Crystal & Symmetry & System & Method & Result & measured \\
\hline
OsHBr₂Cl₄ & C2/m & -3% biaxial strain in the (100) plane & HSE06+D3 & a-axis lattice constant 6.733 Å; unit-cell parameter b 10.70 Å; unit-cell edge length c 6.223 Å; density 3.969 g/cm^3; average nearest-neighbour interatomic distance 2.052 Å; distance from chlorine to the closest atom in its first coordination shell 2.270 Å & - \\
1T-TaS₂ & P3̄m1 & - & r2SCAN+D3(BJ) & a-axis lattice constant 3.363 Å; unit-cell edge length c 5.916 Å; density 7.022 g/cm^3; average nearest-neighbour interatomic distance 2.465 Å; distance from tantalum to the closest atom in its first coordination shell 2.465 Å; longest Ta–neighbour distance in the first coordination sphere 2.465 Å & a = 3.346, c = 5.86 Å (α, CdI2 type (C6), X-ray diffraction), density = 7.16 g/cm³ (1s, x-ray) \\